At the HSE06 level, the Fe interstitial in m-HfO2 (charge +3, spin 3/2, about Ci symmetry, nucleus: O with 1 Fe at 1.81 Å and 3 Hf at 2.19 to 2.29 Å, 1.81 Å from the atom with the most spin, mean of 2 alike) shows a smallest-magnitude principal value of the ¹⁷O hyperfine tensor of -3.76 MHz, an intermediate-magnitude principal value of the ¹⁷O hyperfine tensor of 4.07 MHz, a ¹⁷O principal hyperfine coupling constant (largest in magnitude) of -8.72 MHz and an A_iso^core(¹⁷O) of 2.78 MHz.
At the HSE06 level, As on Si's site next to P on Si's site in alpha-quartz SiO2 (P3221) (charge -1, spin 1/2, about C1 symmetry, nucleus: O with 1 Si at 1.57 Å and 1 As at 1.93 Å, 1.93 Å from the atom with the most spin) (remark: this charge is never the stable one) shows a smallest-magnitude principal value of the ¹⁷O hyperfine tensor of -8.05 MHz, an intermediate-magnitude principal value of the ¹⁷O hyperfine tensor of -9.68 MHz, a ¹⁷O principal hyperfine coupling constant (largest in magnitude) of -37.4 MHz and an A_iso^core(¹⁷O) of 6.73 MHz.